Calculated properties

| formula | symmetry | system | functional | result |
|---|---|---|---|---|
| monoclinic In<sub>2</sub>ScYN<sub>4</sub> | #12 | +2.4% biaxial strain in the (001) plane | r2SCAN meta-GGA | a-axis lattice constant 11.03 angstrom; lattice constant b 3.417 angstrom; lattice constant c 5.721 angstrom; volumetric mass density 6.607 g/cm³; avg. NN distance r<sub>NN</sub> 2.267 angstrom; shortest In–X distance (X in the first shell) 2.244 angstrom |
| Ni2AgGa2 | P-3m1 | - | r2SCAN-L | ΔE<sub>f</sub> -0.12 eV/atom |
| rhombohedral Bi<sub>2</sub>SrS<sub>4</sub> | #166 | - | DFT-LDA | ΔE<sub>f</sub> -0.96 eV/atom |
| Na2SiSeO6 | R3 | +1.5% biaxial strain in the (11-20) plane | r2SCAN meta-GGA | calculated electronic band gap 3.49 eV |